- o-hafnium oxide (Pca21, #29), interstitial Fe (Fe_i): r2SCAN with HSE06 band edges (remark: a lower state may be missing) ZPL energy for electron capture by the +3 charge state 3.91 eV, relaxation energy E_rel (electron capture, initial charge +3) 0.90 eV, average phonon energy ⟨ħω⟩ for electron trapping at a defect of charge +3 68 meV, lower bound on the Huang–Rhys factor S for electron capture in charge state +3 13.2, classical NMP barrier (e⁻ capture, initial charge state +3) 2.53 eV, PL FWHM (300 K, electron capture, initial charge +3) 0.63 eV
- amorphous In-Ga oxide (In:Ga = 2:1), Ga atom (with a share of the trapped electrons; neighbours O at 1.88, 1.91 and 1.92 Å; nearest metal In at 2.65 Å; 3.42 Å from the defect) at interstitial H (charge -1; as a hydroxyl; nearest metals In at 2.4 Å, Ga at 2.4 Å, In at 2.6 Å, In at 2.6 Å and In at 3.1 Å): LAK ΔSCF on r2SCAN geometries (remark: not checked against measurements; a learned potential made the glass; metals trap two of the electrons, and in HSE06 such forms are almost never as stable as charge +1; includes a lasting rearrangement of the glass; without the cell's charged background, about 0.2 eV higher per unit of positive charge) Ga 2p core-level binding energy shift relative to the Ga average in the defect-free film -0.59 eV
- otherwise bare InAs(110), reaction C2H5* + H* → C2H6(g) (recombinative desorption) at two top atoms that face each other across a trough (In-C2H5 and As-H), slab model with a 1.57 nm² lateral cell: transition-state theory on rev-vdW-DF2//r2SCAN+rVV10 (remark: r2SCAN+rVV10 missed its lab check on barriers) log10 of k in 1/s for the activated step at a temperature of 400 °C 6.7, log10 of k in 1/s for the activated step at a temperature of 550 °C 7.7, log10 of k in 1/s for the activated step at a temperature of 700 °C 8.5
- reactant complex of the gas-phase ligand exchange Ta((CH3)3CN)(N(CH3)2)3 + AlH(CH3)2 → TaH((CH3)3CN)(N(CH3)2)2 + Al(N(CH3)2)(CH3)2, singlet state: ωB97M-V//ωB97X-D3(BJ) (remark: not checked against measurements) enthalpy minus the summed enthalpies of the isolated reactants, all at 298 K -159.8 kJ mol⁻¹
- amorphous InGaZnO4 generated with a cooling rate of 3 K/ps, In atom (bonded to 5 O; 3.66 Å from the defect) at an O vacancy (charge +2; the missing O was bonded to 1 Ga and 2 Zn; nearest metals Zn at 2.1 Å, Ga at 2.1 Å, Zn at 2.9 Å, In at 2.9 Å and Ga at 3.1 Å): HSE06 on r2SCAN geometries (remark: such values missed their lab check, which had only other elements; a learned potential made the glass; includes a lasting rearrangement of the glass) C_Q (e²qQ/h) of ¹¹⁵In 277 MHz
- CoSi2 (Fm-3m), Sb on Co's site, rich limits set by the pure elements or spontaneous vacancies, ignoring other compounds: r2SCAN (remark: not checked against measurements) heat of solution of bulk antimony at the Co-rich limit 3.92 eV, heat of solution of bulk antimony at the Si-rich limit 2.69 eV
- pre-reaction complex of the gas-phase ligand exchange TaH(CH3)3Cl + AlH3 → TaH2(CH3)3 + AlH2Cl, singlet state: ωB97X-D3(BJ) Ta-Cl bond length (bond that breaks during the reaction) 2.31 angstrom, Mayer bond index of the Ta-Cl bond that the reaction cleaves 1.14, Al-H bond length (bond that breaks during the reaction) 1.70 angstrom, Mayer bond index of the Al-H bond that the reaction cleaves 0.43, Ta–H distance (bond formed in the reaction) 1.92 angstrom, Mayer bond order of the Ta–H bond formed in the reaction 0.48
- zinc-blende ZnSe (F-43m), vacancy of Se next to a vacancy of Se, in its lowest form at each charge: HSE06 (remark: the pair may not be bound; not checked against measurements) transition level (4+/2+) above Ev 0.62 eV, pressure coefficient of the (+4/+2) charge transition level with respect to the valence band edge -151 meV/GPa, ∂(E_CBM − ε(+4/+2))/∂P 223 meV/GPa